| Compound | Symmetry | System | Functional | Remark | Result |
|---|---|---|---|---|---|
| adsorbed NH on Ir(111) | - | - | rev-vdW-DF2 | - | net Bader charge on the adsorbate -0.52 e; work function change on adsorption (one adsorbate per 1.03 nm²) -0.40 eV; highest harmonic wavenumber of the adsorbate 3380 cm-1 |
| the gas-phase dissociative ionization e⁻ + MnOCl2 → MnCl2 + O⁺ + 2 e⁻ | - | - | CCSD(T)//ωB97X-D3(BJ) | not checked against measurements; a large triples correction; spin-contaminated | thermochemical threshold energy at 0 K 15.89 eV |
| gaseous LuBr⁺ | - | doublet, cation of: lutetium monobromide | ωB97X-D3(BJ) | - | Hirshfeld charge on the Lu atom 1.09 e; Hirshfeld charge on the Br atom -0.09 e; Hirshfeld spin population on the Lu atom 0.96; Hirshfeld spin population on the Br atom 0.04 |
| monoclinic hafnium oxide | P2₁/c, no. 14 | Mo_Hf, charge -2, spin 1, about C1 symmetry, nucleus: O with 3 Hf at 2.07 to 2.12 Å, 2.65 Å from the atom with the most spin | PBEsol on HSE06 geometries | this charge is never the stable one | isotropic ¹⁷O hyperfine coupling a -19.2 MHz; axial ¹⁷O hyperfine coupling b (A∥ = a + 2b) -2.94 MHz; quadrupole coupling eQVzz/h of ¹⁷O 1.09 MHz; net spin on the atom (in its Voronoi cell) 0.059 electrons |
| tungsten carbide (WC) | P6̄m2, no. 187 | Niᵢ | optB86b-vdW on r²SCAN geometries | not checked against measurements | solution energy (against bulk Ni) 5.44 eV |
| Ti(NEtMe)4 adsorbed on α-cristobalite SiO2(101) with 4.9 single silanols per nm² | - | coverage 0.61 per nm², intact | HSE06-D3//r²SCAN+rVV10 | the same calculation in r2SCAN+rVV10 missed its lab check; at best metastable, as a reacted form is lower in r2SCAN+rVV10 | adsorption energy (negative if bound) -1.23 eV |
| decomposition of surface-bound CHCHCHCCH to surface-bound CHCCHCHC and hydrogen adatom on Ru(101̄1) | - | - | harmonic transition-state theory on r²SCAN+rVV10//rev-vdW-DF2 | the same calculation in rev-vdW-DF2 missed its lab check on barriers | log10 of the forward rate constant in s⁻¹ (200 °C) 10.3; log10 of the forward rate constant in s⁻¹ (300 °C) 10.8; log10 of the forward rate constant in s⁻¹ (400 °C) 11.2; log10 of the backward rate constant in s⁻¹ (300 °C, per site at unit coverages) 6.0 |
| clean Pt(111) | - | one impact of a neutral 14.3 eV Xe atom, incident at 45° from the normal, on a line that passes 1.37 Å from Pt at the top and 0.74 Å from Pt at the top, slab at 0 K | r²SCAN molecular dynamics | one trajectory, not a mean | kinetic energy of the atoms that stay (at the run's end, after 355 fs) 2.64 eV; gain in potential energy (at the run's end, after 355 fs) 1.71 eV; energy carried off by the damping that stands for the surrounding solid (at the run's end, after 355 fs) 1.27 eV |
| initially bare RuO₂(110), after replacing 3.4 O per nm² by 2 Cl each | - | reaction O(surface) + 2 HCl(g) → 2 Cl(surface) + H2O(g), 1.18 nm² cell | RPBE//r²SCAN+rVV10 | not checked against measurements; its electronic state is in doubt | mean reaction energy (from zero up to this coverage) -1.30 eV; mean reaction energy (from 0.9 per nm² up to this coverage) -1.20 eV |
| amorphous HfO2 between TaN(001) electrodes with 4.8 more O per nm² | - | Hf atom (bonded to 5 O at 2.02 to 2.56 Å and 1 N at 2.29 Å; 2.6 Å into the amorphous HfO2 from the electrode's outer plane) in a stack | DFT-r2SCAN | one small model of the interface; the stack has a lower, rebuilt form | Bader charge of Hf (ground state) 2.69 e; gain of electrons on the atom with a core hole (in the bands within about 1 eV of the Fermi level) 0.45 |
| gaseous P(SiH3) | - | name: (silyl)phosphorus | ωB97M-V//ωB97X-D3(BJ) | - | P 3p share of the orbital emptied by vertical ionization 90 %; H 1s share of the orbital emptied by vertical ionization 8 %; root-mean-square radius of the orbital emptied by vertical ionization 1.6 Å |
| amorphous InGaZnO₄ quenched at 270 K/ps | - | O atom (bonded to 1 In, 1 Ga and 1 Zn; 2.59 Å from the defect) at an O vacancy holding one H (charge +1; as H on metal; the missing O was bonded to 2 In and 2 Ga; nearest metals Ga at 1.9 Å, In at 2.2 Å, Ga at 2.6 Å, In at 2.8 Å and In at 3.5 Å) | HSE06 on r²SCAN geometries | such values missed their lab check; a learned potential made the glass | quadrupole coupling C_Q of ¹⁷O 5.87 MHz |
| Sb-doped wurtzite GaN with Sb on 8.33% of cation sites | - | stress-free, one quasi-random Ga44Sb4N48 cell, single domain | r²SCAN+rVV10 | not checked against measurements | elastic constant C11 302 GPa; elastic constant C12 115 GPa; elastic constant C13 102 GPa; elastic constant C33 355 GPa; elastic constant C44 86 GPa |
| reaction in water in which HO₂⁻ oxidizes the Ge-H bond of Ge(SiH₃)₃-H (a molecular model of SiGe) | - | 3 further explicit waters, etchant at 1 mol/L, one-step oxidation | PBE0-D3(BJ)/SMD//B3LYP-D4 | this method missed its lab check; ωB97M-V's barriers for Ge and SiGe are far above those from measured etch rates | Gibbs energy barrier at 25 °C (largest rise from the reactants or any minimum reached first) 101.2 kJ/mol; log10 of the Eyring rate per bond in s⁻¹ (25 °C, 1 mol/L of etchant) -4.9 |
| gaseous Zr(vinyl)(OMe)3 | - | name: trimethoxo(vinyl)zirconium | PBE0-D3(BJ)//ωB97X-D3(BJ) | not checked against measurements; the ion is at best metastable | adiabatic electron affinity -0.24 eV; anion vertical detachment energy 0.74 eV |
| HfF4(100) with one added HfF4 unit | - | reaction Hf(NH3)2* + 4 F* → HfF4(NH3)2(g) at the added Hf atom (originally bonded to 6 F), 1.52 nm² cell | rev-vdW-DF2//r²SCAN+rVV10 | not checked against measurements | desorption energy of the etch product 2.53 eV |